{"compound": "ruthenium metal (Ru)", "space_group": "P63/mmc, #194", "system": "brittle cleavage along a (0001) sheet of Te solutes occupying Ru lattice sites, Γ_Te = 3.95 nm⁻² (1 per 4 primitive 2D cells), cell charge q = 0, cleaved between atomic planes spaced by 2.13 Å", "method": "RPBE on rescaled r2SCAN geometries", "remark": "not checked against measurements", "rigid ΔW_sep per Te atom (doped minus pure crystal) [eV]": -2.34, "maximum traction under rigid separation (estimated at the r2SCAN peak-traction opening) [GPa]": 26.0, "relative change in maximum cleavage stress with respect to the pristine crystal, estimated at the separation where the r²SCAN traction peaks [%]": -25.4}